First-principles data

| crystal | symmetry | case | theory | remark | result |
|---|---|---|---|---|---|
| CuPbSrO2F2 | Cmcm | - | r²SCAN+rVV10 | - | DOS within ~0.4 eV of EF 0.158 states/eV per atom |
| CuPd2Hf | P4/mmm | - | LDA | - | DOS within ~0.2 eV of EF 0.894 states/eV per atom; ⟨vF⟩ 2.594 10⁵ m/s |
| AuNa2K3O2Te | P-4m2 | - | LDA | - | cell volume per atom 24.9 Å^3/atom |
| Zn2Pb3Se2Te3 | Imm2 | - | MS1 | doubtful: it includes the strain energy of another functional's geometry | formation enthalpy -0.28 eV atom⁻¹ |
| Al6N5Sb | R3 | - | r²SCAN | - | mh* (harmonic average over directions) 0.782 mₑ; VRH shear modulus G 80.43 GPa; E_Hill 204.8 GPa; C11 264.8 GPa; C12 101.3 GPa |
| PtNiFe8Mn4 | C2 | - | PBEsol | doubtful | net magnetization 0.55 μB per atom |
| InAg3AuNi | P-6m2 | - | TM | - | cell volume per atom 16.5 Å^3/atom |
| Ag2YMg | P4/mmm | - | PET-OMat-S (machine-learned potential) | - | B0 57 GPa |
| Cu2AlBS4 | P1 | - | PBEsol | - | mh* (harmonic average over directions) 0.635 mₑ; median optical transition energy 5.100 eV; relative energy E_rel (reference: I-4 ordering) 58.27 meV per atom |
| 4H-ZnS | - | -3% uniaxial strain along [1-100], other dimensions held | HSE06 | - | ⟨dNN⟩ 2.320 angstrom; minimum first-shell coordination distance d_min of Zn 2.319 angstrom; distance from Zn to its farthest first-shell neighbor 2.336 angstrom |
| AgMoCl6 | R-3 | - | PET-OMat-S (machine-learned potential) | without LO-TO splitting | ω_max(Γ) 335 1/cm |
| MgGeP2 | Fdd2 | - | PBEsol | - | cell volume per atom 21.9 Å^3/atom |